First-principles data

| Formula | System | Theory | Remark | Result |
|---|---|---|---|---|
| amorphous SiO2 with 4.1 OH per nm² | reaction O-H* + MoCl5 → O-MoCl4* + HCl at a full inhibitor layer of tris(dimethylamino)(methyl)silane (bound by SiMe(NMe2)3 + H* → SiC5H15N2* + C2H7N; 1.4 per nm²), 1.45 nm² cell, gas at 10 Pa | transition-state theory on HSE06-D3(BJ)//r2SCAN+rVV10 | not checked against measurements; from a constrained structure, not a true saddle; its electronic state is in doubt; one patch of a glass that a learned potential made; the adsorbed precursor is ionized, so this holds only at about one per cell; the slab has a lower form; with estimated vibrations | Arrhenius activation energy of the reaction from the adsorbed state (400 °C) 0.54 eV; log10 of the rate constant of the reaction from the adsorbed state in s⁻¹ (400 °C) 8.2 |
| β-phase Si3N4(0001) covered by 6.0 OH and 6.0 NH per nm² | reaction C3H9Si* + H2 → C3H10Si + H* at a full inhibitor layer of (dimethylamino)trimethylsilane (bound by SiMe3(NMe2) + H* → SiC3H9* + C2H7N; 2.0 per nm²), surface cell area 1.50 nm², p = 10 Pa | transition-state theory on HSE06-D3(BJ)//r2SCAN+rVV10 | r2SCAN+rVV10 missed its lab check on layers' densities and losses; the slab has a lower form | Arrhenius activation energy of the reaction from the adsorbed state (250 °C) 2.64 eV; log10 of the rate constant of the reaction from the adsorbed state in s⁻¹ (250 °C) -16.0; log10 of the reverse rate constant in s⁻¹ (250 °C) -3.0; Arrhenius activation energy of desorption of the gaseous product (250 °C) 0.39 eV; log10 of the rate constant of desorption of the gaseous product in s⁻¹ (250 °C) 12.0; log10 of the reaction probability per collision (250 °C) -28.0 |